Simulation summary

Compound & Symmetry & System & Method & Remark & Result \\
\hline
(11-20) HfNb$_{2}$VN$_{4}$ surface & P3m1 & film 5.9 angstroms in thickness & DFT-PBEsol & - & near-Fermi-level density of states (DOS, window half-width ≈ 0.2 eV) 0.657 states/eV per atom; spin polarisation in the vicinity of the Fermi level 11.30 %; largest local magnetic moment (spin contribution) 0.562 Bohr magnetons \\
(11-20) W$_{2}$MoN$_{3}$ surface & P-6m2 & film 5.7 angstroms in thickness & DFT-PBEsol & - & near-Fermi-level density of states (DOS, window half-width ≈ 0.2 eV) 0.399 states/eV per atom \\
TiNb2Mo3 & Amm2 & (010) surface, 9.1 Å film & HISS+SOC & - & near-Fermi-level density of states (DOS, window half-width ≈ 0.2 eV) 0.765 states/eV per atom \\
BaRhTeO$_{6}$ & - & slab model of the (11-20) surface, ~8 Å thick, indexed on the ordered crystal's axes, outermost O replaced by S & DFT-PBEsol & - & near-Fermi-level density of states (DOS, window half-width ≈ 0.2 eV) 0.254 states/eV per atom; spin polarisation in the vicinity of the Fermi level 59.78 %; largest local magnetic moment (spin contribution) 0.153 Bohr magnetons \\
(10-10) Sc$_{2}$Co$_{3}$Al surface & P6$_{3}$/mmc & film 13.0 angstroms in thickness & DFT-PBEsol & doubtful: the cells may be in different spin or electronic states, so their differences needn't come from the stated change & near-Fermi-level density of states (DOS, window half-width ≈ 0.2 eV) 1.208 states/eV per atom; spin polarisation in the vicinity of the Fermi level -25.34 % \\
(100) InAlAsSb surface & Pmmn & film 12.5 angstroms in thickness & GAM & doubtful & near-Fermi-level density of states (DOS, window half-width ≈ 0.2 eV) 0.364 states/eV per atom \\
(11-20) Ta$_{3}$W$_{3}$Mo surface & R3m & film 6.8 angstroms in thickness & DFT-PBEsol & - & near-Fermi-level density of states (DOS, window half-width ≈ 0.2 eV) 0.901 states/eV per atom \\
(001) Te surface & Pm-3m & film 9.5 angstroms in thickness & DFT-r2SCAN & doubtful & near-Fermi-level density of states (DOS, window half-width ≈ 0.2 eV) 0.663 states/eV per atom \\
Ti3Ru2Pt & P4/mmm & - & r2SCAN+rVV10+SOC & - & near-Fermi-level density of states (DOS, window half-width ≈ 0.2 eV) 0.820 states/eV per atom \\
(10-10) FeCo$_{3}$ surface & P-3m1 & film 6.4 angstroms in thickness & DFT-PBEsol & - & near-Fermi-level density of states (DOS, window half-width ≈ 0.2 eV) 1.106 states/eV per atom; spin polarisation in the vicinity of the Fermi level -58.80 %; largest local magnetic moment (spin contribution) 2.757 Bohr magnetons \\
Nb5IrRh4 & P4/mmm & (110) surface, 6.0 Å film & DFT-r2SCAN & - & near-Fermi-level density of states (DOS, window half-width ≈ 0.2 eV) 0.977 states/eV per atom \\
(100) NbW$_{2}$Mo$_{8}$ surface & C2/m & film 11.2 angstroms in thickness & DFT-r2SCAN & - & near-Fermi-level density of states (DOS, window half-width ≈ 0.2 eV) 0.729 states/eV per atom \\